First-principles data

formula, space group, case, theory, remark, result
"hydroxylated α-Al2O3(0001), with 15.3 bridging OH per nm²", -, "reaction O-H* + Pt(MeCp)Me3 → O-Pt(MeCp)Me2* + CH4 (first ligand exchange), 1.37 nm² cell", transition-state theory on rev-vdW-DF2//r2SCAN+rVV10, r2SCAN+rVV10 missed its lab check on barriers, log10 of the rate constant (s⁻¹) for reaction from the adsorbed state at 100 °C -14.7; log10 of the rate constant (s⁻¹) for reaction from the adsorbed state at 200 °C -9.0; log10 of the rate constant (s⁻¹) for reaction from the adsorbed state at 300 °C -5.3; log10 of the rate constant (s⁻¹) for reaction from the adsorbed state at 400 °C -2.7
CH2OH(ads) on O-precovered Ru(0001) with an O areal density of 11.8 × 10^14 cm⁻², -, 1.02 nm² cell, rev-vdW-DF2, this method missed its lab check on clean surfaces, "formation energy referenced to gas-phase CH4, H2O and H2 1.24 eV; adsorption energy penalty vs. the clean surface (positive = weaker binding) 0.46 eV"
zinc-blende ZnS, F-43m, "interstitial Ru, in the lowest form on its migration path", r2SCAN, not checked against measurements, relaxation volume in charge state 0 13.0 Å³
diamond cubic Si, -, "Ni_i-In_Si pair, net spin 1 μB at charge 0 and 0 μB at charge -1, in a metastable form at charge -1", HSE06, such values missed their lab check, "ΔE_rel at q = 0, initial geometry q = -1 0.09 eV; mean number of phonons emitted (Huang–Rhys factor) on relaxing in charge state 0 from the charge -1 geometry 4.9; effective phonon energy at charge 0, 0/-1 configuration coordinate 19 meV; ΔE_rel at q = -1, initial geometry q = 0 0.09 eV; mean number of phonons emitted (Huang–Rhys factor) on relaxing in charge state -1 from the charge 0 geometry 4.7; effective phonon energy at charge -1, 0/-1 configuration coordinate 19 meV"
4H-SiC (P63mc) at a substitutional Ti doping level of 7.6×10²⁰/cm³ (1.56% of C lattice sites), -, "periodic array of neutral dopants, site beside 4 Si (quasi-cubic), at the undoped r2SCAN lattice, site symmetry m, no spin-orbit coupling", HSE06 on r2SCAN geometries, not checked against measurements, "VBM energy of the doped crystal relative to the pristine VBM, after alignment at the host cores -0.089 eV; retained spectral weight at the valence band maximum (VBM) 86 %; Ti contribution to the valence band maximum 1.4 %; ΔE_C on doping (host-core aligned) 0.068 eV; conduction-band-edge spectral weight after doping 75 %; Ti contribution to the conduction band minimum 9.5 %"
wurtzite-type AlN with beryllium substituted on 4.17% and titanium on 4.17% of the cation sites, -, "stress-free, one quasi-random Al44Be2Ti2N48 cell", LDA, -, stiffened longitudinal acoustic velocity along c 10.63 km s⁻¹
amorphous In-Ga-Zn-O (In:Ga:Zn = 3:1:1), -, "In atom (bonded to 5 O; 3.61 Å from the defect) at interstitial H (charge +1; as a hydroxyl; nearest metals Ga at 2.4 Å, Zn at 2.4 Å, Zn at 2.7 Å, In at 3.0 Å and In at 3.2 Å)", r2SCAN, "not checked against measurements; a learned potential made the glass; without the cell's charged background, about 0.2 eV higher per unit of positive charge; with the core hole its sign may differ", "ΔE_B(In 1s, initial state) with respect to the pristine-film In average 0.54 eV; initial-state In 1s core-level binding energy shift relative to the same atom in the defect-free structure 0.07 eV"
W substituting for Si at the coincidence interface of C54 TiSi2(001) with Si-terminated 3C-SiC(111), -, "one solute atom per 0.59 nm², matched at 3:7 surface cells, rotated by 10.7°, SiC strained by 1.6% and 1%, with a the shortest axis and c the longest", PBEsol, "the same calculation in r2SCAN missed its lab check; an idealized interface, with no sites tried inside the SiC; includes a transfer of charge that parted faces wouldn't have", "Rice-Wang change in work of separation per solute atom, solute on the SiC fracture surface (negative if embrittling) 3.77 eV"
an O vacancy with added H near the interface of amorphous ZrO2 on amorphous Al2O3, -, 0.6 Å into the amorphous ZrO2 from interface 1, r2SCAN, one site in one model; one charge is only metastable; the glass itself may hold the carrier; the same calculation in HSE06 missed its lab check, 0/-1 trap level above the valence band edge of amorphous ZrO2 4.01 eV
Si–N bond cleavage in water of the SiON model cluster Si(OSiH3)2(NH2)–NHSiH3 by HF with added HCl, -, "3 further explicit waters, etchant at 1 mol/L, its parts already together, associative path", PBE0-D3(BJ)/SMD//B3LYP-D4, "this method missed its lab check; the change with temperature is unreliable; probably overstates the barrier, as another protonated group would leave first; another path, with a much lower barrier, may be taken instead; ωB97M-V's Si-N barriers are far below those from measured etch rates", log10 of the per-bond transition state theory rate in s⁻¹ at 80 °C with 1 M preformed etchant complex 8.4
amorphous indium-gallium oxide (1:5 In:Ga), -, "Ga atom (bonded to 5 O; 2.59 Å from the defect) at interstitial H (charge -1; as a hydroxyl; nearest metals Ga at 2.5 Å, Ga at 2.5 Å, Ga at 2.6 Å, Ga at 2.6 Å and Ga at 3.0 Å)", LAK on r2SCAN geometries, "such values missed their lab check; a learned potential made the glass; metals trap two of the electrons, and in HSE06 such forms are almost never as stable as charge +1", nuclear quadrupole coupling constant C_Q of ⁷¹Ga -16.8 MHz
"OH/NH-terminated β-Si3N4(0001) (6.0 and 6.0 nm⁻², respectively)", -, "one impact of a neutral 25 eV Ar atom, incident along the normal, on a line that passes 1.51 Å from H 1.1 Å above the top and 0.44 Å from H 0.5 Å above the top, slab at 0 K, depths below the host's highest atom, negative above it", r2SCAN molecular dynamics, "one trajectory, not a mean", potential energy change ΔV at 1.2 fs along the trajectory -0.03 eV; potential energy change ΔV at 7.1 fs along the trajectory 0.07 eV; potential energy change ΔV at 13 fs along the trajectory 1.02 eV; potential energy change ΔV at 19 fs along the trajectory 4.90 eV; potential energy change ΔV at 24.9 fs along the trajectory 9.90 eV; potential energy change ΔV at 26.6 fs along the trajectory 10.55 eV
H-covered diamond(111) with one H per top C site, -, "ordered monolayer of the alkene C12H7F17 (C-H* + R-CH=CH2 → C-CH2CH2R*, R = 1H,1H,2H,2H-perfluorodecyl), 3.04 molecules per nm², 1 per cell", rev-vdW-DF2, -, number of gauche defects in the tails 0 per cell; mean count of surface attachment bonds 1 per molecule; bond length from the molecule's C to the surface's C 1.60 Å
surface-hydroxylated m-HfO2(-111) (2.3 OH_t and 2.3 OH_br per nm²), -, "Cl atom (bonded to Ta; Cl-Ta 2.33 Å) of intact adsorbed TaCl5, coverage 0.76 per nm²", PBEsol ΔSCF on r2SCAN+rVV10 geometries, not checked against measurements; a bond of the surface opens, "core-level Cl 2p3/2 binding-energy shift relative to Cl bonded to Ta in gaseous TaCl5, a mean over 5 such atoms -2.33 eV"
HfZrO4, "Pc, No. 7", "V_O-Sc_Hf pair, polar orthorhombic phase, Hf and Zr in alternate (001) planes, charge 0, spin 1/2, on the O site with 2 Hf and 1 Zr at a mean 2.11 Å, about C1 symmetry", HSE06, -, combined contribution of all hafnium atoms to the net spin magnetisation 0.17 electrons; combined contribution of all oxygen atoms to the net spin magnetisation 0.35 electrons; combined contribution of all scandium atoms to the net spin magnetisation 0.20 electrons; combined contribution of all zirconium atoms to the net spin magnetisation 0.28 electrons
hydrogen-passivated Ge(100)-2×1 surface with one hydrogen atom on each dimer atom, -, "etch step (*Ge)2(*GeH)Ge• + C2F6(g) → (*Ge)2(*GeH)GeF + CF3(CF2)(g) (the dangling bond taking F from C2F6), 1.28 nm² cell", transition-state theory on RPBE//r2SCAN+rVV10, r2SCAN+rVV10 missed its lab check on barriers; semilocal DFT tends to lower or remove radicals' barriers, common logarithm of the rate in s⁻¹ per empty site for crossing the barrier from the gas at 1 Torr and 25 °C -18.6; common logarithm of the rate in s⁻¹ per empty site for crossing the barrier from the gas at 1 Torr and 250 °C -9.5; common logarithm of the rate in s⁻¹ per empty site for crossing the barrier from the gas at 1 Torr and 600 °C -4.4